1. TaAsO₅ (P4/nmm, tetragonal): r2SCAN theoretical width of the largest electronic gap close to EF 4.040 eV, theoretical ε(lowest unoccupied) − ε(highest occupied) 4.040 eV
2. HfZrO₄ (Pmmn, orthorhombic): PBE lattice parameter along the a axis 3.605 Å, b 3.606 Å, lattice constant c 10.51 Å, crystal density 8.113 g/cm3, mean NN distance 2.072 Å, minimum interatomic distance 2.067 Å